Simulation summary

| formula | space group | system | theory | remark | formation energy [eV] |
|---|---|---|---|---|---|
| Zn7Ag5La | C2, monoclinic | neutral silver vacancy defect (site 1 of 3), 26-atom host supercell, chemical potentials taken from the elemental phases | PBEsol | - | 0.62 |
| FeCa6N5 | P6_3/mcm, hexagonal | neutral nitrogen self-interstitial, 24-atom host supercell, chemical potentials taken from the elemental phases | AM05 | doubtful: it includes the strain energy of another functional's geometry | -0.58 |
| Al7PSb6 | I-4m2 | neutral Al vacancy (site 1 of 4), 28-atom cell, from the pure elements | HSE06 | doubtful: it includes the strain energy of another functional's geometry | 3.31 |
| BiSeO3Cl | P2_12_12_1, orthorhombic | neutral oxygen vacancy defect (site 3 of 3), 24-atom host supercell, chemical potentials taken from the elemental phases | MACE-MPA-0 (machine-learned potential) | - | 2.48 |